compound & symmetry & case & method & remark & result \\
\hline
MeSH adsorbed on β-Si3N4(0001) with 6.0 F and 6.0 NH per nm² & - & 0.67 intact molecules per nm² & ωB97M-V//r²SCAN+rVV10 & not checked against measurements & binding energy to the surface (negative if bound) -0.46 eV \\
formation of surface-bound Al(N(CH$_{3}$)$_{2}$) and N(CH$_{3}$)$_{2}$ fragments from adsorbed Al(N(CH$_{3}$)$_{2}$)2 on the (111) face of Al$_{3}$Sc terminated by aluminum and scandium & - & - & RPBE//rev-vdW-DF2 & this method puts whole depositions too far uphill & reaction energy at infinite separation of the adsorbed species 0.24 eV \\
gaseous AuMe3(OH2) & - & - & PBE0-D3(BJ) & - & shortest Au-C bond in the coordination sphere of the central atom 2.007 angstrom; longest center-to-ligand Au-C distance 2.097 angstrom; Au-O bond distance, center to ligand 2.240 angstrom; IAO charge on the central Au 0.96 e; QTAIM charge on the central Au 0.50 e \\
alpha-alumina & - & aluminum-site vanadium, charge state -1, 3 unpaired electrons & r²SCAN & - & V off-site displacement Δr 0.00 angstrom \\
amorphous InGaZnO$_{4}$ surface with OH at an areal density of 6.9 nm⁻² & - & Cl atom (bonded to B; accepting 2 H bonds from O) of intact adsorbed BCl3, at a coverage of 0.86/nm² & PBEsol ΔSCF on r²SCAN+rVV10 geometries & its lab check passed, but had no case like this; one small patch, and a learned potential made the glass; the surface is metastable, as it has a lower form; a bond of the surface opens & Cl 2p3/2 BE (vs. E$_{vac}$ of the adsorbate-free surface, one-point calibration to experiment) 204.04 eV \\
bare ruthenium(0001) & - & reaction Ru(dmbd)(CO)3 → Ru(dmbd)(CO)2* + CO* (Ru(dmbd)(CO)3 = tricarbonyl(2,3-dimethylbutadiene)ruthenium) at a full inhibitor layer of ethanol (bound by EtOH → C2H5O* + ½ H2; 5.7 per nm²), less one molecule per cell,, 1.57 nm² supercell, gas pressure 10 Pa & transition-state theory on r²SCAN+rVV10 & not checked against measurements; from a constrained structure, not a true saddle; the inhibitors move aside, over an unknown barrier; the rate leaves out the wait in a deeper state, so may be far too fast; the top may be a constrained point on the way into the layer; with estimated vibrations & base-10 logarithm of the Arrhenius A factor for reaction from the adsorbed precursor state in s⁻¹ at 250 °C 12.1; decadic logarithm of the rate coefficient in s⁻¹ for reaction out of the adsorbed state at 250 °C 1.2 \\
bare Cu(111) & - & reaction HfCp(NMe2)3 → C11H22HfN3* + H* (by C-H scission; HfCp(NMe2)3 = (cyclopentadienyl)tris(dimethylamido)hafnium) at a full inhibitor layer of CF3COOH (bound by CF3COOH → C2O2F3* + ½ H2; 6.1 per nm²), 1.48 nm² cell, gas at 10 Pa & transition-state theory on optB88-vdW//r²SCAN+rVV10 & not checked against measurements; a higher saddle may lie on the way; a surface atom is drawn up, over an unknown barrier; an unconfirmed saddle; the inhibitors move aside, over an unknown barrier; with estimated vibrations & log k$_{b}$ (base 10, backward reaction, s⁻¹) at 250 °C 7.7; log10 of the reaction probability per surface collision at 250 °C -17.8 \\
amorphous InGaZnO_x (In/Ga/Zn molar ratio 2/2/1) & - & O atom (bonded to 2 In and 1 Ga; 3.05 Å from the defect) at interstitial H (charge -1; as H on metal; nearest metals In at 1.9 Å, In at 2.0 Å, Ga at 2.6 Å, Ga at 3.1 Å and In at 3.1 Å) & r²SCAN & not checked against measurements; a learned potential made the glass; usually not the lowest form at this charge; without the cell's charged background, about 0.2 eV higher per unit of positive charge; with the core hole its sign may differ & initial-state chemical shift of the O 1s binding energy from its mean in the defect-free film -0.30 eV; ΔE$_{B}$(O 1s, initial state) with respect to the same site in the defect-free cell -0.07 eV \\
ferroelectric HfO$_{2}$ (space group Pca2_1) doped with lanthanum at 12.5% of the cation sites in clusters of neighboring atoms and compensated by vacancies at 3.12% of the oxygen sites & - & relaxed lattice, Hf$_{28}$La$_{4}$O$_{62}$ simulation cell & r²SCAN & not checked against measurements; the polar phase is strongly distorted & a lattice parameter 5.266 angstrom; b-axis length 5.127 angstrom; unit-cell edge c 5.179 angstrom \\
tetragonal pentamolybdenum trisilicide & I4/mcm & Si_Mo-V_Mo pair & GGA-PBEsol & the same calculation in r2SCAN missed its lab check on diffusion in compounds & migration barrier along c 2.38 eV; defect formation energy plus migration barrier along the c axis, stoichiometric crystal at 300 °C 5.12 eV; migration energy along c, referenced to the lowest-energy metastable state on the migration path 1.96 eV \\
amorphous InGaZnO_x (In/Ga/Zn molar ratio 2/1/2) & - & Ga atom (bonded to 4 O; to 5 O without the defect; 3.83 Å from the defect) at interstitial H (charge -1; as a hydroxyl; nearest metals Zn at 2.3 Å, In at 2.5 Å, Zn at 2.5 Å, In at 2.6 Å and Ga at 2.7 Å) & HSE06 on r²SCAN geometries & such values missed their lab check; a learned potential made the glass; it may ionize in a larger cell; metals trap two of the electrons, and in HSE06 such forms are almost never as stable as charge +1; includes a lasting rearrangement of the glass & ⁷¹Ga quadrupolar coupling constant C_Q 19.5 MHz \\
the first intermediate in the aqueous cleavage of the Si-N bond of SiF3-NH2 (a cluster model of silicon nitride) by HF & - & 3 further explicit waters, etchant at 1 mol/L, associative path; at this point: adduct & B3LYP-D4/C-PCM & - & length of the Si–N bond to the leaving group 1.749 angstrom \\